{"formula": "pristine Ta(110)", "case": "surface Ta atom (bonded to 10 Ta, and to N of the adsorbate; level with the adsorbate-free surface's top heavy atom; one of 3 alike) beside the adsorbed product of the step NH2* → NH* + H* (earlier: NH2 is adsorbed alone), coverage 0.81 per nm²", "xc": "PBEsol ΔSCF on r2SCAN+rVV10 geometries", "remark": "the product may have lower forms", "Ta 4f7/2 core-level binding energy (CLBE, Fermi-level reference, aligned to one measured peak) [eV]": 22.03, "binding energy offset of the tantalum 4f7/2 photoemission peak from the substrate's own peak [eV]": 0.46}
{"formula": "Ru(0001) with 1 ML of H in fcc sites", "case": "Ta atom (in C16H40N4Ta, which has no bond to the surface; bonded to 4 N) of reacted Ta(NtBu)(NEt2)3 (turned into C16H40N4Ta (with H from the slab, with no bond to the surface)), coverage 0.63 per nm²", "xc": "r2SCAN ΔSCF on r2SCAN+rVV10 geometries", "remark": "its lab check passed, but had no case like this; its calibration, in a metal, may not carry over; other products may be lower; a charge-transfer final state, so the main line may lie higher; less sure for a transition metal in a compound", "Ta 4f7/2 core-level binding energy (CLBE, Fermi-level reference, aligned to one measured peak) [eV]": 24.90}